Computed values

r²SCAN+rVV10 run on CaMoO4 (I41/amd), neutral O vacancy, 48-atom cell, from the pure elements finished: defect formation enthalpy ΔHf = 5.35 eV
PBEsol run on Hf2Mn3Fe (R-3m) (remark: doubtful: the average over energy may be far from the value at the Fermi level itself, and can even change the other way) finished: average DOS within approximately ±0.4 eV of the Fermi level = 1.112 states/eV per atom
PBEsol run on (1 0 0)-oriented AuCuCs2Cl2Br4 surface (No. 139), slab thickness = 3.7 Å finished: ionisation energy = 5.13 eV
r²SCAN+SOC run on Sn5AlZr10 (No. 12), two dopants in close proximity (remark: doubtful: it includes the strain energy of another functional's geometry) finished: pairwise interaction energy ΔE_int (positive = repulsive) = -0.013 eV
HSE06 run on hafnium disulphide, Nb_Hf in a sheet, 1 in every 16 substituted (remark: doubtful) finished: ionisation energy = 6.15 eV
r²SCAN+rVV10 run on VMo2WTe8 (No. 187), Nb_W, 1 in every 4 substituted (remark: doubtful: the moment doesn't fit the electron count, so bands are partly filled on this k-mesh) finished: net spin magnetisation per cell = 3.667 μB, highest spin magnetic moment among all atomic sites = 1.247 μB
r2SCAN run on ZnAu2PtBa6 (No. 146), V_Au[0] (next to 1 Zn), 30 atoms/cell finished: maximum displacement of a host atom from its unrelaxed position = 0.659 Å
EAM (force field) run on (0 0 1)-oriented Ag6Pd2Mg surface (No. 12), slab thickness = 12.0 Å finished: specific surface energy = 1.27 J/m²
AM05 run on In8P3As5 (No. 160), V_In[0] (site 3 of 8), 48 atoms/cell (remark: doubtful: the moment doesn't fit the electron count, so bands are partly filled on this k-mesh) finished: net spin magnetisation per cell = 1.147 μB, highest spin magnetic moment among all atomic sites = 0.290 μB
MVS run on AuZr2B2 (No. 65) finished: calculated VBM–CBM gap = 0.00 eV
PBEsol run on (11-20)-oriented BiLa2S surface (No. 166), slab thickness = 10.9 Å finished: workfunction = 3.17 eV
PBEsol run on VMo (P4/nmm), (101) surface, 10.9 Å film finished: specific surface energy = 3.22 J/m²
SOGGA run on Ga2CuAuLa (No. 129) (remark: doubtful: it includes the strain energy of another functional's geometry) finished: formation energy per atom = -0.57 eV per atom
r2SCAN run on WRhPt (I4mm), (100) surface, 6.9 Å film finished: calculated VBM–CBM gap = 0.00 eV
r²SCAN+rVV10 run on Bi3SbS2Te4 (No. 6), freestanding sheet, 1-layer slab (remark: doubtful) finished: ionisation energy = 5.28 eV
N12 run on CrIrCo2 (Cmcm) finished: average DOS within approximately ±0.2 eV of the Fermi level = 1.067 states/eV per atom, spin polarization P close to the Fermi level = 5.87 %, highest spin magnetic moment among all atomic sites = 0.383 μB
rev-vdW-DF2 run on GaIn5Te4Se2 (No. 156) finished: average DOS within approximately ±0.4 eV of the Fermi level = 0.434 states/eV per atom
HSE06 run on (1 0 0)-oriented CuPdPtHf surface (No. 119), slab thickness = 9.9 Å (remark: doubtful: it includes the strain energy of another functional's geometry) finished: specific surface energy = 2.15 J/m²
PBEsol run on (11-20)-oriented CuKTe surface (No. 187), slab thickness = 6.6 Å finished: conduction band minimum below the vacuum level = 2.40 eV
r2SCAN run on Fe4MnSi7 (I4/mmm), middle pair finished: average DOS within approximately ±0.4 eV of the Fermi level = 0.320 states/eV per atom, spin polarization P close to the Fermi level = 27.44 %, net spin magnetisation per cell = 8.295 μB, highest spin magnetic moment among all atomic sites = 3.526 μB, pairwise interaction energy ΔE_int (positive = repulsive) = 0.610 eV
PBEsol run on SnZr4C2As (No. 38) finished: calculated VBM–CBM gap = 0.00 eV
HSE06 run on (1 1 0)-oriented NiRu2Hf3 surface (No. 123), slab thickness = 9.0 Å finished: workfunction = 4.30 eV
PBEsol run on HfCo2Al5 (I4/mmm), (100) surface, 7.9 Å film finished: workfunction = 4.53 eV
r2SCAN run on Zr2TiCo3Cu6 (Fmmm) finished: mass per unit volume = 8.427 g/cm^3, mean nearest-neighbour (NN) spacing = 2.460 Å, cell length a = 5.016 Å, b-axis lattice constant = 8.220 Å, c = 15.07 Å, average bond length from Zr to its 12 closest atoms = 2.661 Å
r2SCAN run on NbNi2 (I4/mmm), neutral Ni-on-Nb antisite, 27-atom cell, Ni-rich finished: defect formation enthalpy ΔHf = 0.53 eV
HSE06 run on Hg2Cd2S3Se (No. 6), Te_S (site 1 of 3), 1 in every 12 substituted finished: calculated widest band gap in the vicinity of the Fermi level = 0.879 eV, calculated electronic gap between occupied and empty levels = 0.879 eV
LDA run on Sn3InAg4Ba2 (No. 21), Cd_Sn (5-fold site), 1 in every 9 substituted (remark: doubtful: it includes the strain energy of another functional's geometry) finished: substitution energy = 0.76 eV
r²SCAN+rVV10 run on NiTa2O6 (P42/mnm), Ag substituting for Ta, 12.5% Ag finished: calculated widest band gap in the vicinity of the Fermi level = 0.897 eV, calculated electronic gap between occupied and empty levels = 0.031 eV
LAK run on Sn3NiIr2Sc3 (No. 157), Sn_Ir[0], relative to the pure elements, supercell of 27 atoms (remark: doubtful: it includes the strain energy of another functional's geometry) finished: defect formation enthalpy ΔHf = 3.03 eV
TASK run on MgCd2ZnTe3S (Cm) finished: calculated VBM–CBM gap = 2.36 eV
PBEsol run on Y3Ge2 (No. 127) (remark: without LO-TO splitting) finished: top zone-centre optical mode = 194 1/cm
PBEsol run on PtK2I2Br2 (No. 65) finished: S-wave velocity of the polycrystalline material = 1.156 km/s, ΘD (elastic) = 115.9 K